DFT results

r²SCAN with HSE06 band edges run on Al2Ge2O7 (space group C2/c), Co on Al's site, in the growth that favours it most (remark: further charges may be stable) finished: formation energy (charge +1, Fermi level at VBM) = -0.55 eV, formation energy (charge 0, Fermi level at VBM) = 0.72 eV
r²SCAN with HSE06 band edges run on Cu1 Ga1 O3 S1 Sr2 (space group P4/nmm), Mn replacing Cu, defect formation energy minimized over growth conditions (remark: further charges may be stable) finished: formation energy (charge +1, Fermi level at VBM) = 1.04 eV
r²SCAN with HSE06 band edges run on anatase TiO2 (space group I41/amd), Si on Ti's site, in the growth that favours it most finished: formation energy (charge +3, Fermi level at VBM) = -1.78 eV, formation energy (charge +1, Fermi level at VBM) = 0.28 eV, formation energy (charge 0, Fermi level at VBM) = 1.05 eV
r²SCAN with HSE06 band edges run on As1 Na1 O9 W2 (space group P2_12_12_1), As-on-W antisite, Wyckoff site 4a, (x, y, z) = (0.11, 0.11, 0.65), atomic chemical potentials minimizing the defect formation energy (remark: further charges may be stable) finished: formation energy (charge +2, Fermi level at VBM) = -0.37 eV, formation energy (charge 0, Fermi level at VBM) = 1.99 eV, formation energy (charge -1, Fermi level at VBM) = 3.71 eV
r²SCAN with HSE06 band edges run on SrTiO3 (space group R-3c), Nb on Ti's site, in the growth that favours it most (remark: further charges may be stable; By its imaginary polar vibration the perfect crystal would distort at 0 K, and these numbers are for the undistorted form) finished: formation energy (charge +1, Fermi level at VBM) = -3.27 eV, formation energy (charge 0, Fermi level at VBM) = 0.13 eV
r²SCAN with HSE06 band edges run on Ba2 O7 Si2 Zn1 (space group C2/c), Mn replacing Zn, defect formation energy minimized over growth conditions (remark: further charges may be stable) finished: formation energy (charge 0, Fermi level at VBM) = 0.08 eV
r²SCAN+rVV10 with HSE06 band edges run on tungsten dioxydichloride (space group Pmc2_1), Nb replacing W, in equilibrium with the host's decomposition products finished: formation energy (charge 0, Fermi level at VBM) = 2.26 eV, formation energy (charge -1, Fermi level at VBM) = 3.34 eV
r²SCAN+rVV10 with HSE06 band edges run on O19 Ta6 Te2 (space group P6_3/m), Te-on-Ta antisite, defect formation energy minimized over growth conditions finished: formation energy (charge +1, Fermi level at VBM) = -1.55 eV, formation energy (charge 0, Fermi level at VBM) = 1.27 eV, formation energy (charge -1, Fermi level at VBM) = 3.51 eV